First-principles data

RPBE gives a (11-20)-oriented surface of trigonal AlIn2NP2 (P3m1) (d_slab = 5.8 Å) an IP of 5.0 eV.
PBEsol gives a (10-10)-oriented surface of hexagonal NiSe (d_slab = 9.5 Å) a work function of 5.1 eV.
PBE predicts that a (110)-oriented surface of cubic NiSiV (F-43m) (d_slab = 3.9 Å) has a work function of 4.4 eV.
WC gives cubic Cr3Si (Pm-3n) a near-Fermi-level density of states (DOS, window half-width ≈ 0.4 eV) of 0.687 states/eV per atom.
PET-OMat-S (machine-learned potential) predicts that hexagonal Al3As3MgMn6 (P-6m2) has a K0 of 106 GPa.
r²SCAN predicts that rock-salt ScN (Fm-3m) has a calculated minimum direct band gap of 1.254 eV. Experimentally, ScN (Fm-3m) has a smallest direct gap of 2.1 eV (rock-salt).
PBE predicts that monoclinic C4HfMo2Zr (C2/m) has a near-Fermi-level density of states (DOS, window half-width ≈ 0.2 eV) of 0.320 states/eV per atom.
optB88-vdW gives a sheet of IrAsI (P3m1) (1 layer) a near-Fermi-level density of states (DOS, window half-width ≈ 0.2 eV) of 0.898 states/eV per atom.